| crystal | system | theory | result |
|---|---|---|---|
| gaseous BF(NH2) | name: amidofluoroboron | ωB97M-V//ωB97X-D3(BJ) | B 2p character of the vertically ionized orbital 37 %; B 2s character of the vertically ionized orbital 35 %; F 2p character of the vertically ionized orbital 9 %; H 1s character of the vertically ionized orbital 6 %; fraction of the orbital vacated by vertical ionization not spanned by the occupied free-atom shells 9 %; rms radius of the orbital vacated by ionization without geometry relaxation 1.4 Å |
| gaseous BMe2(PH3) | name: dimethyl(phosphine)boron | ωB97M-V//ωB97X-D3(BJ) | B 2p character of the vertically ionized orbital 46 %; H 1s character of the vertically ionized orbital 31 %; P 3p character of the vertically ionized orbital 10 %; fraction of the orbital vacated by vertical ionization not spanned by the occupied free-atom shells 11 %; rms radius of the orbital vacated by ionization without geometry relaxation 1.9 Å |